First-principles data

compound & space group & system & functional & result \\
\hline
ordered ZnSn$_{0.5}$Ge$_{0.5}$P$_2$ & I-4 & - & DD-r2SCANH with spin-orbit coupling & excess of the least direct gap over the band gap by DD-r2SCANH 0.16 eV \\
YTiRuO$_6$ & P2$_1$/c & - & HSE06, on the structure from r2SCAN, of the electrons alone, at long wavelengths & refractive index 2.553; birefringence 0.274 \\
SrNd$_3$Te$_4$ & Pm-3m & - & DFT (PBEsol) & formation energy -1.50 eV/atom \\
ordered BeSe$_{0.5}$S$_{0.5}$ & R3m & temperature: 300 & Boltzmann equation in PET-MAD, on a structure that the potential relaxed and DFT didn't & share of the lattice thermal conductivity that is tunnelling between modes at 300 K by the Boltzmann equation in a learned potential 0.24 %; share of the heat-carrying phonons' scattering that is by four-phonon collisions at 300 K by the Boltzmann equation in a learned potential 4.5 %; free path beyond which half of the heat is carried at 300 K by the Boltzmann equation in a learned potential 158.2 nm; lattice thermal conductivity along a at 300 K by the Boltzmann equation in a learned potential 86.54 W/(m K); lattice thermal conductivity along b at 300 K by the Boltzmann equation in a learned potential 86.54 W/(m K); lattice thermal conductivity along c at 300 K by the Boltzmann equation in a learned potential 57.19 W/(m K) \\
Mg$_2$Au & P6$_2$22 & - & DFT (r2SCAN) & density 7.34 g/cm³; energy above competing phases 105 meV/atom; cohesive energy 2.69 eV/atom; states at Fermi level 0.28 per eV per atom \\
AgZn$_2$AlO$_4$ & I-42m & - & hybrid DFT (HSE06) & magnetic moment 0.00 μB/atom \\
Ca2Rh3In & R-3m & - & DFT (r2SCAN) & formation energy -0.52 eV/atom \\
AgBS2 & I-42d & - & r2SCAN+rVV10 & bulk modulus 102 GPa \\